Relaxed structures from a DFT study of Si on Hf's site near the interface of amorphous HfO2 on amorphous In3GaZn2O8

They can include metastable forms and reference structures, such as a clean host or a free molecule. Learned potentials proposed many of the starting structures, and made any amorphous part.

A periodic cell (Ga10Hf39In30O160SiZn20, charge +1, net moment 1 μB), relaxed in HSE06:
260
Lattice="11 0 0 0 11 0 0 0 26.6804" pbc="T T T"
O 4.37 5.806 0.32
In 1.725 9.258 0.258
O 5.066 0.036 0.509
Ga 0.828 4.09 0.748
O 3.486 8.31 0.712
In 9.631 1.834 0.944
O 10.509 5.412 0.917
Zn 5.085 1.888 1.095
O 0.411 7.799 1.109
O 7.044 5.315 1.415
Zn 6.904 7.399 1.411
O 7.426 9.695 1.471
O 8.856 7.368 1.57
In 9.614 9.411 1.781
In 1.918 0.947 1.913
O 0.621 2.6 1.918
O 1.948 5.087 1.948
In 4.868 9.533 1.946
O 0.706 10.225 1.893
In 3.662 6.55 2.089
Zn 7.22 0.423 2.322
In 8.904 5.265 2.344
O 3.576 2.151 2.434
Zn 5.937 4.139 2.412
Ga 0.733 6.473 2.392
O 9.242 0.419 2.477
O 6.447 2.29 2.521
O 9.179 3.205 2.761
O 5.383 7.639 2.755
O 3.121 10.417 2.916
Zn 3.026 3.836 3.222
O 2.118 7.369 3.266
O 4.61 5.048 3.424
O 10.495 5.98 3.645
O 5.765 10.705 3.567
In 1.533 9.264 3.68
Zn 4.208 0.853 3.848
O 10.258 9.096 3.88
Zn 7.772 2.454 3.972
In 0.02 3.315 3.982
O 7.893 5.607 4.237
O 0.657 1.245 4.322
In 9.926 0.105 4.514
In 5.759 6.573 4.639
In 9.223 7.383 4.633
O 1.863 3.968 4.725
O 8 0.678 4.933
O 7.274 8.084 4.864
In 6.63 9.921 5.317
O 3.469 1.228 5.543
O 9.798 3.653 5.605
O 7.059 3.081 5.704
O 3.816 6.881 5.681
Ga 8.081 4.641 5.849
O 1.845 9.32 5.75
In 1.536 0.956 6.239
In 2.616 5.214 6.184
O 6.314 5.516 6.338
O 4.765 9.63 6.378
O 9.89 7.825 6.541
Ga 3.327 8.433 6.527
O 10.637 10.929 6.529
Ga 4.277 0.329 6.939
In 7.631 1.4 6.944
Zn 5.501 3.561 6.891
Zn 0.298 9.069 6.968
O 7.512 10.326 7.182
O 5.572 1.519 7.405
O 1.022 5.411 7.447
O 3.829 4.239 7.507
O 8.8 5.199 7.489
In 10.608 3.865 7.594
O 0.878 2.123 7.904
Ga 9.154 6.935 7.921
O 2.777 0.153 7.973
O 9.133 2.248 8.03
Zn 6.257 6.044 8.144
O 2.729 8.033 8.241
In 10.325 0.506 8.548
O 6.287 4.082 8.807
O 7.544 7.475 8.751
Zn 1.478 6.585 8.945
O 0.42 9.654 8.881
In 7.124 9.572 9.045
Zn 2.201 1.756 9.283
O 10.435 6.942 9.265
Zn 5.458 1.282 9.426
In 4.256 4.405 9.568
In 2.522 9.657 9.586
O 5.283 10.333 9.636
O 7.329 1.351 9.664
In 8.039 3.394 9.65
O 10.092 4.165 9.735
O 5.192 6.404 9.814
O 3.975 2.368 9.882
O 9.017 9.972 9.853
O 2.606 5.595 10.301
Ga 10.497 8.693 10.308
O 10.455 1.059 10.512
O 2.23 0.364 10.749
Ga 9.77 5.812 10.685
In 6.93 6.943 10.924
O 1.261 8.021 10.866
O 7.993 5.202 11.084
In 8.483 0.668 11.199
In 3.714 7.122 11.223
O 1.717 2.934 11.294
O 9.227 7.527 11.345
O 6.831 8.978 11.37
O 3.677 9.113 11.378
In 10.683 2.9 11.453
Ga 5.265 10.05 11.573
O 8.589 2.731 11.702
Zn 0.713 0.194 11.934
In 3.519 1.8 11.914
O 4.112 3.994 12.106
O 10.794 5.088 12.11
O 5.407 0.851 12.22
In 2.119 4.715 12.228
O 10.658 9.543 12.317
O 5.46 6.701 12.539
In 8.64 8.943 12.756
Zn 8.055 4.146 12.86
In 1.052 8.048 12.969
O 8.015 10.929 13.041
O 10.814 1.485 13.128
O 2.69 6.559 13.139
Ga 5.05 5.041 13.252
O 2.574 0.875 13.548
O 5.194 9.793 13.63
Si 10.784 5.16 13.796
O 6.491 4.122 13.855
O 0.992 4.063 14.012
O 10.973 6.709 14.137
Zn 5.844 7.961 14.059
Hf 6.258 0.462 14.236
O 7.756 7.807 14.152
O 9.354 4.599 14.343
Zn 3.332 10.198 14.322
Zn 9.648 0.696 14.6
Hf 1.122 1.806 14.741
O 2.096 8.652 14.706
O 4.354 5.281 14.948
O 5.218 2.01 15.117
O 7.961 0.519 15.434
Hf 3.075 6.869 15.414
O 0.431 10.94 15.359
O 10.392 2.355 15.645
Zn 8.404 6.844 15.628
O 4.799 7.94 15.705
Hf 5.841 3.991 15.834
O 2.459 2.385 16.128
O 5.679 10.75 16.092
O 3.042 10.738 16.23
O 7.543 2.954 16.415
Hf 9.388 3.877 16.418
O 1.922 5.564 16.377
O 6.896 5.605 16.39
O 9.833 5.971 16.616
Hf 1.341 9.718 16.709
Hf 4.252 1.254 16.796
O 7.589 8.074 17.062
Hf 5.743 9.022 17.181
O 4.541 3.543 17.316
O 2.44 7.931 17.313
Hf 7.799 1.063 17.352
O 10.77 8.344 17.366
O 0.157 4.137 17.61
Hf 0.658 6.438 17.725
O 9.462 10.802 17.679
Hf 2.121 3.527 17.761
O 5.908 1.38 18.219
O 9.259 2.228 18.244
O 8.707 4.819 18.166
Hf 6.994 6.211 18.327
Hf 9.028 8.911 18.337
O 5.288 7.468 18.456
O 4.463 9.978 18.52
O 7.185 10.15 18.492
O 1.288 10.736 18.459
O 3.344 1.977 18.613
O 2.186 5.173 18.931
O 0.933 2.245 19.087
Hf 10.52 0.667 19.209
O 6.065 4.81 19.228
Hf 5.207 3.046 19.416
Hf 3.572 8.239 19.419
Hf 10.191 3.736 19.48
O 8.359 7.267 19.475
O 10.708 5.897 19.551
O 1.476 7.771 19.772
O 10.02 9.572 19.981
Hf 5.892 10.778 20.03
Hf 2.489 0.783 20.054
O 6.803 2.438 20.462
O 4.494 1.122 20.681
O 9.853 2.005 20.696
O 8.7 4.532 20.65
Hf 1.534 5.845 20.725
O 3.631 6.69 20.729
O 2.7 9.79 20.727
O 5.067 9.119 20.895
O 0.644 0.262 20.986
O 4.334 3.765 21.143
O 0.464 4.048 21.132
Hf 9.292 6.372 21.133
Hf 0.694 9.15 21.196
O 7.311 10.681 21.387
O 2.302 1.996 21.714
Hf 7.496 3.503 21.938
O 0.084 7.032 21.913
Hf 0.317 2.176 22.108
O 8.042 7.647 22.087
Hf 4.413 5.547 22.255
O 6.432 5.242 22.357
Hf 4.153 2.203 22.645
O 2.281 5.679 22.595
Hf 3.904 9.184 22.588
Hf 8.209 9.56 22.659
O 1.965 8.608 22.811
O 10.226 9.458 22.788
O 8.87 5.384 23.043
O 4.205 0.084 23.098
O 6.205 2.393 23.221
O 8.903 2.65 23.242
O 4.83 7.426 23.279
O 4.056 4.085 23.643
O 0.61 0.705 23.727
O 0.431 3.274 23.844
Hf 7.277 6.615 23.786
Hf 1.351 6.926 23.849
O 8.625 10.947 24.241
O 7.305 8.673 24.267
Hf 9.719 4.248 24.538
Hf 7.543 1.732 24.642
O 3.216 1.864 24.556
Hf 10.513 10.283 24.691
O 3.758 9.242 24.834
O 6.143 0.228 24.918
O 10.94 5.941 24.913
O 5.767 5.832 24.98
O 2.815 6.361 25.071
Hf 4.138 0.156 25.247
O 0.593 8.543 25.238
Hf 1.179 1.931 25.268
O 8.04 3.531 25.457
O 8.429 6.255 25.463
Hf 3.852 4.374 25.611
Hf 4.51 7.432 25.577
Hf 7.298 9.935 26.076
O 10.858 0.597 26.198
O 10.59 3.148 26.216
O 9.301 9.177 26.218
O 2.169 3.538 26.284
Zn 6.766 4.711 26.286
O 5.265 3.223 26.417
Hf 10.024 7.132 26.364
O 2.392 0.317 26.5
O 7.955 0.992 26.608
O 6.057 8.332 26.558

A periodic cell (Ga10Hf39In30O160SiZn20, charge -1, net moment 1 μB), relaxed in HSE06:
260
Lattice="11 0 0 0 11 0 0 0 26.6804" pbc="T T T"
O 4.39 5.834 0.289
In 1.756 9.259 0.26
O 5.059 0.07 0.542
O 3.538 8.322 0.697
Ga 0.82 4.09 0.755
In 9.63 1.847 0.935
O 10.518 5.41 0.931
Zn 5.064 1.919 1.14
O 0.485 7.757 1.09
O 7.062 5.337 1.386
Zn 6.936 7.434 1.391
O 7.419 9.696 1.43
O 8.894 7.385 1.546
In 9.624 9.416 1.783
O 0.602 2.603 1.905
O 1.978 5.081 1.944
O 0.71 10.2 1.885
In 1.889 0.952 1.967
In 4.865 9.557 1.978
In 3.696 6.555 2.086
Zn 7.228 0.418 2.324
Zn 5.98 4.158 2.41
In 8.911 5.285 2.35
Ga 0.769 6.462 2.41
O 9.24 0.421 2.461
O 3.562 2.165 2.459
O 6.47 2.301 2.507
O 5.417 7.652 2.729
O 9.18 3.222 2.772
O 3.119 10.422 2.939
Zn 3.043 3.854 3.268
O 2.156 7.375 3.262
O 4.638 5.061 3.41
O 5.778 10.722 3.564
O 10.517 5.975 3.654
In 1.533 9.256 3.705
Zn 4.218 0.867 3.863
O 10.26 9.096 3.882
Zn 7.775 2.464 3.981
In 0.014 3.357 4.013
O 0.676 1.264 4.281
O 7.909 5.612 4.252
In 9.936 0.116 4.516
In 5.77 6.576 4.661
In 9.239 7.387 4.667
O 1.87 3.995 4.76
O 8.008 0.692 4.936
O 7.277 8.088 4.868
In 6.645 9.931 5.327
O 3.494 1.276 5.55
O 7.069 3.091 5.715
O 9.816 3.676 5.663
O 3.83 6.882 5.693
O 1.846 9.31 5.768
Ga 8.102 4.647 5.879
In 1.536 1.01 6.212
In 2.617 5.226 6.253
O 6.329 5.506 6.36
O 4.761 9.655 6.358
Ga 3.339 8.439 6.54
O 10.638 10.995 6.539
O 9.897 7.852 6.571
Ga 4.309 0.355 6.939
Zn 5.514 3.583 6.937
In 7.648 1.428 6.954
Zn 0.287 9.127 6.978
O 7.475 10.365 7.201
O 5.58 1.56 7.445
O 8.802 5.224 7.533
O 1.02 5.456 7.506
O 3.837 4.246 7.566
In 10.602 3.916 7.684
O 2.766 0.186 7.914
O 0.881 2.173 7.901
Ga 9.139 6.973 7.955
O 9.107 2.29 8.105
Zn 6.309 6.023 8.173
O 2.777 8.054 8.263
In 10.338 0.567 8.601
O 7.522 7.527 8.729
O 6.31 4.056 8.874
O 0.453 9.72 8.88
Zn 1.464 6.644 9.013
Zn 2.284 1.742 9.149
In 7.056 9.645 9.072
O 10.394 6.966 9.311
Zn 5.443 1.366 9.465
In 2.551 9.724 9.55
In 4.27 4.434 9.641
O 5.117 10.422 9.561
O 7.305 1.317 9.792
In 8.062 3.364 9.761
O 5.238 6.411 9.813
O 9.038 10.045 9.764
O 3.911 2.413 9.941
O 10.149 4.169 9.885
O 2.589 5.599 10.329
Ga 10.465 8.759 10.278
O 10.459 1.179 10.579
O 2.226 0.483 10.697
Ga 9.817 5.847 10.8
O 1.238 8 10.771
In 6.999 7.026 10.922
O 8.016 5.215 11.12
In 3.785 7.158 11.136
O 6.733 9.082 11.188
In 8.527 0.572 11.267
O 9.107 7.603 11.314
O 3.588 9.148 11.355
Ga 5.183 10.086 11.503
In 10.641 2.956 11.706
O 8.568 2.671 11.824
Zn 0.747 0.274 11.908
In 3.461 1.85 11.992
O 1.653 2.985 12.012
O 4.094 4.059 12.044
O 10.689 9.619 12.132
O 5.348 0.845 12.268
O 10.825 5.248 12.303
In 2.045 4.923 12.351
O 5.537 6.692 12.511
In 1.159 8.176 12.833
Zn 8.053 4.196 12.865
O 2.852 6.731 13.028
In 8.923 8.786 13.024
O 8.073 10.799 13.125
Ga 5.059 5.045 13.2
O 10.847 1.373 13.292
O 2.541 0.63 13.516
O 5.155 9.688 13.532
O 6.471 4.103 13.843
O 10.424 7.326 13.777
Si 10.612 5.724 14.113
Zn 5.719 7.892 14.071
Hf 6.195 0.325 14.213
O 9.4 4.563 14.248
O 7.623 7.887 14.266
Zn 3.362 9.989 14.338
O 1.188 5.41 14.414
Zn 9.469 0.698 14.581
O 2.039 8.595 14.641
Hf 1.16 1.213 14.932
O 4.286 5.157 14.893
O 5.236 1.927 15.081
Hf 2.888 6.645 15.344
O 0.043 10.57 15.396
O 7.809 0.412 15.537
O 10.484 2.26 15.672
Zn 8.3 6.827 15.662
O 4.609 7.809 15.712
Hf 5.824 3.909 15.785
O 10.148 5.975 15.916
O 2.421 2.372 16.005
O 5.334 10.554 15.957
O 2.601 10.843 16.13
O 7.591 2.922 16.336
Hf 9.449 3.825 16.317
O 6.884 5.533 16.354
Hf 4.136 1.175 16.684
Hf 1.088 9.545 16.766
O 2.217 5.386 16.878
O 1.921 7.718 16.948
O 7.552 7.942 17.146
O 4.48 3.415 17.242
Hf 5.657 8.867 17.166
Hf 7.768 1.093 17.396
Hf 0.43 6.34 17.516
O 10.488 8.233 17.467
O 0.184 4.142 17.565
Hf 2.158 3.484 17.709
O 9.364 10.764 17.811
O 8.839 4.853 18.036
O 5.814 1.327 18.102
O 9.258 2.216 18.227
Hf 7.139 5.985 18.331
O 7.063 10.104 18.447
O 3.271 1.748 18.478
O 5.307 7.359 18.49
Hf 8.864 8.881 18.494
O 4.397 9.839 18.479
O 1.174 10.552 18.534
O 0.864 2.148 19.049
O 6.129 4.565 19.144
Hf 10.476 0.636 19.262
Hf 4.988 2.982 19.346
Hf 10.126 3.718 19.421
O 2.769 4.335 19.443
O 10.917 5.857 19.465
O 8.378 7.14 19.523
Hf 3.856 8.204 19.682
O 1.812 7.657 19.827
Hf 2.424 0.736 20.037
Hf 5.954 10.935 20.009
O 9.99 9.43 20.108
O 6.717 2.096 20.28
O 4.394 1.128 20.638
Hf 1.77 5.649 20.622
O 9.807 1.984 20.693
O 8.657 4.494 20.658
O 3.898 6.511 20.801
O 2.744 9.816 20.821
O 0.619 0.229 21.018
O 5.138 9.19 20.985
O 0.396 4.045 21.108
Hf 9.4 6.309 21.165
Hf 0.781 9.051 21.173
O 4.848 3.681 21.333
O 7.423 10.65 21.27
O 2.294 2.054 21.672
Hf 7.234 3.392 21.725
O 0.202 7.015 21.854
O 8.138 7.638 22.037
Hf 0.3 2.187 22.074
O 6.573 5.286 22.383
Hf 4.561 5.568 22.447
O 2.329 5.602 22.534
Hf 8.358 9.549 22.552
Hf 4.126 2.183 22.666
Hf 3.927 9.249 22.68
O 2.032 8.567 22.839
O 10.352 9.402 22.803
O 4.233 0.136 23.137
O 8.767 2.775 23.128
O 9.061 5.547 23.072
O 6.189 2.289 23.184
O 4.897 7.503 23.314
O 0.654 0.705 23.723
O 4.05 4.037 23.681
O 0.38 3.247 23.822
Hf 7.404 6.654 23.786
Hf 1.366 6.86 23.776
O 8.711 10.985 24.133
O 7.469 8.704 24.197
Hf 9.696 4.252 24.507
Hf 7.582 1.724 24.571
O 3.216 1.869 24.601
Hf 10.569 10.267 24.679
O 6.18 0.205 24.919
O 5.793 5.826 24.899
O 0.008 5.909 24.938
O 3.787 9.284 24.865
O 2.888 6.335 24.968
O 0.64 8.514 25.23
Hf 4.169 0.194 25.312
Hf 1.17 1.929 25.273
O 8.04 3.503 25.446
O 8.478 6.213 25.479
Hf 3.839 4.37 25.635
Hf 4.547 7.441 25.569
Hf 7.372 9.931 26.031
O 10.877 0.593 26.187
O 10.585 3.155 26.199
O 9.358 9.179 26.201
O 2.151 3.557 26.274
Zn 6.777 4.716 26.256
O 5.259 3.24 26.445
Hf 10.098 7.122 26.361
O 6.154 8.296 26.443
O 2.401 0.323 26.527
O 8.015 0.967 26.54

A periodic cell (Ga10Hf40In30O160Zn20), relaxed in r2SCAN:
260
Lattice="11 0 0 0 11 0 0 0 26.6804" pbc="T T T"
O 4.388 5.792 0.319
In 1.746 9.258 0.258
O 5.069 0.041 0.536
Ga 0.825 4.092 0.743
O 3.512 8.289 0.729
In 9.609 1.856 0.931
O 10.52 5.411 0.944
Zn 5.051 1.9 1.101
O 0.443 7.779 1.125
O 7.022 5.322 1.396
Zn 6.927 7.417 1.4
O 7.403 9.659 1.455
O 8.875 7.359 1.604
In 9.622 9.403 1.78
O 0.585 2.631 1.922
O 0.707 10.209 1.901
In 1.87 0.962 2.001
O 1.97 5.064 1.963
In 4.875 9.53 1.975
In 3.677 6.53 2.109
Zn 7.22 0.435 2.231
In 8.884 5.264 2.336
O 3.564 2.171 2.429
Zn 5.939 4.135 2.407
Ga 0.749 6.45 2.41
O 9.231 0.414 2.457
O 6.431 2.287 2.503
O 5.411 7.625 2.75
O 9.14 3.2 2.761
O 3.137 10.422 2.944
Zn 3.036 3.825 3.283
O 2.13 7.34 3.303
O 4.623 5.031 3.444
O 5.804 10.731 3.533
O 10.525 5.905 3.67
In 1.542 9.249 3.692
Zn 4.261 0.878 3.82
O 10.27 9.092 3.88
Zn 7.744 2.441 3.964
In 0.006 3.396 3.974
O 0.709 1.26 4.22
O 7.899 5.61 4.238
In 9.948 0.131 4.489
In 9.25 7.371 4.639
In 5.785 6.572 4.654
O 1.874 3.942 4.787
O 8.018 0.699 4.932
O 7.298 8.087 4.863
In 6.667 9.943 5.293
O 3.533 1.334 5.493
O 9.806 3.643 5.635
O 7.06 3.09 5.69
O 3.851 6.899 5.669
O 1.869 9.328 5.749
Ga 8.099 4.642 5.858
In 1.565 1.087 6.164
In 2.64 5.242 6.231
O 4.776 9.682 6.309
O 6.33 5.504 6.362
O 10.67 0.033 6.493
O 9.92 7.908 6.526
Ga 3.366 8.459 6.513
Ga 4.318 0.385 6.883
Zn 5.513 3.585 6.901
In 7.655 1.426 6.953
Zn 0.32 9.159 6.95
O 7.491 10.354 7.175
O 5.589 1.565 7.432
O 3.836 4.218 7.541
O 8.83 5.278 7.467
O 1.027 5.521 7.459
In 10.618 3.954 7.644
O 2.774 0.241 7.857
O 0.908 2.223 7.868
Ga 9.158 7.032 7.908
O 9.123 2.305 8.073
Zn 6.369 6.046 8.167
O 2.847 8.079 8.246
In 10.376 0.587 8.561
O 7.559 7.554 8.723
O 6.345 4.056 8.82
O 0.51 9.754 8.825
Zn 1.498 6.694 8.976
Zn 2.312 1.798 9.117
In 7.056 9.678 9.06
O 10.417 7.008 9.261
Zn 5.441 1.341 9.451
In 2.623 9.774 9.517
In 4.327 4.451 9.618
O 5.046 10.399 9.555
O 7.312 1.231 9.721
In 8.069 3.345 9.733
O 9.08 10.044 9.705
O 10.139 4.184 9.791
O 5.316 6.431 9.8
O 3.951 2.428 9.913
O 2.64 5.629 10.242
Ga 10.522 8.794 10.245
O 10.491 1.217 10.53
O 2.269 0.53 10.658
Ga 9.824 5.864 10.701
O 1.298 8.026 10.695
In 7.075 7.067 10.966
O 8.046 5.213 11.117
In 3.842 7.2 11.074
In 8.572 0.544 11.233
O 6.758 9.138 11.157
O 9.185 7.619 11.347
O 3.564 9.19 11.431
Ga 5.193 10.104 11.527
In 10.66 2.993 11.646
O 8.565 2.656 11.758
Zn 0.801 0.374 11.884
O 1.693 3.014 11.928
In 3.505 1.88 11.985
O 4.149 4.096 11.993
O 10.765 9.725 12.006
O 10.868 5.216 12.139
O 5.391 0.869 12.257
In 2.12 4.959 12.261
O 5.576 6.73 12.499
In 1.385 8.409 12.752
Zn 8.018 4.126 12.858
O 2.89 6.775 12.948
In 9.059 8.874 13.067
O 8.134 10.831 13.132
Ga 5.079 5.087 13.189
O 10.874 1.455 13.28
O 2.577 0.64 13.513
O 5.25 9.692 13.53
O 6.428 4.048 13.815
O 10.645 7.721 13.855
Hf 10.618 5.799 14.136
O 7.741 7.725 14.146
Zn 5.822 7.898 14.075
Hf 6.218 0.356 14.224
O 9.189 4.381 14.39
Zn 3.477 10.045 14.413
O 1.454 5.368 14.451
Zn 9.485 0.755 14.601
O 2.186 8.633 14.648
Hf 1.174 1.237 14.933
O 4.324 5.186 14.894
O 5.204 1.925 15.073
O 0.054 10.572 15.341
Hf 2.937 6.664 15.37
O 7.815 0.381 15.549
O 10.492 2.234 15.735
Zn 8.221 6.79 15.706
O 4.701 7.807 15.692
Hf 5.802 3.893 15.772
O 5.302 10.557 15.947
O 2.415 2.415 16.012
O 10.074 5.979 16.139
O 2.583 10.888 16.154
O 7.524 2.866 16.386
Hf 9.379 3.768 16.401
O 6.857 5.503 16.392
Hf 4.122 1.193 16.703
Hf 1.079 9.561 16.751
O 2.229 5.418 16.948
O 1.97 7.766 16.96
O 7.531 7.954 17.131
Hf 5.642 8.869 17.179
O 4.491 3.42 17.263
Hf 7.74 1.048 17.424
O 10.514 8.247 17.502
O 0.162 4.157 17.635
Hf 0.478 6.385 17.641
Hf 2.119 3.49 17.735
O 9.362 10.73 17.8
O 5.779 1.296 18.123
O 8.728 4.744 18.136
O 9.236 2.176 18.245
Hf 7.09 5.953 18.37
O 3.239 1.756 18.493
O 5.259 7.342 18.48
Hf 8.853 8.857 18.493
O 4.366 9.842 18.488
O 7.052 10.092 18.465
O 1.157 10.539 18.538
O 0.835 2.122 19.08
Hf 10.45 0.61 19.271
O 6.07 4.59 19.254
Hf 4.968 2.965 19.362
Hf 10.078 3.691 19.466
O 2.732 4.323 19.483
O 10.835 5.836 19.534
O 8.338 7.122 19.529
Hf 3.789 8.175 19.65
O 1.728 7.59 19.761
Hf 2.398 0.706 20.034
Hf 5.911 10.899 20.02
O 9.945 9.404 20.131
O 6.696 2.091 20.284
O 4.366 1.102 20.649
O 9.765 1.943 20.721
O 8.64 4.473 20.736
Hf 1.717 5.61 20.665
O 3.837 6.528 20.834
O 2.699 9.761 20.804
O 0.593 0.192 21.035
O 5.1 9.153 20.969
O 0.373 4.003 21.145
Hf 9.353 6.306 21.192
Hf 0.735 9.025 21.186
O 7.369 10.652 21.308
O 4.805 3.655 21.354
O 2.267 2.02 21.683
Hf 7.193 3.375 21.739
O 0.163 7 21.889
Hf 0.275 2.143 22.088
O 8.079 7.639 22.05
O 6.541 5.272 22.399
Hf 4.533 5.541 22.448
O 2.294 5.574 22.571
Hf 8.316 9.546 22.574
Hf 4.092 2.153 22.672
Hf 3.902 9.205 22.668
O 10.315 9.393 22.82
O 1.999 8.546 22.85
O 4.207 0.091 23.133
O 9.026 5.56 23.124
O 6.156 2.276 23.212
O 8.739 2.761 23.155
O 4.883 7.478 23.338
O 0.647 0.667 23.745
O 4.011 4.018 23.689
O 0.371 3.215 23.835
Hf 7.359 6.65 23.808
Hf 1.337 6.843 23.802
O 7.429 8.701 24.225
O 8.681 10.986 24.174
Hf 9.686 4.214 24.498
Hf 7.54 1.722 24.601
O 3.197 1.839 24.601
Hf 10.537 10.252 24.694
O 6.154 0.183 24.916
O 5.758 5.792 24.918
O 3.737 9.251 24.889
O 10.974 5.884 24.959
O 2.849 6.315 25.012
O 0.605 8.489 25.247
Hf 4.147 0.162 25.304
Hf 1.164 1.901 25.29
O 8.054 3.485 25.498
O 8.416 6.247 25.536
Hf 3.847 4.339 25.643
Hf 4.511 7.412 25.587
Hf 7.331 9.912 26.046
O 10.852 0.579 26.215
O 10.59 3.152 26.209
O 9.325 9.166 26.225
O 2.164 3.52 26.296
Zn 6.779 4.717 26.26
O 5.289 3.187 26.395
Hf 10.071 7.108 26.364
O 2.393 0.321 26.546
O 6.112 8.28 26.477
O 7.951 0.953 26.602
